First-principles data

[the study of adsorption in BEEF-vdW (on RPBE's structures)] MoZn7 [Fm-3m], (111) surface, slab: large: standard deviation σ_BEEF of the binding energy of adsorbed NH3 = 0.20 eV
[the study of adsorption in BEEF-vdW (on RPBE's structures)] half-Heusler TiPdSn, (110)-oriented surface, slab: large: standard deviation σ_BEEF of the binding energy of adsorbed NH3 = 0.15 eV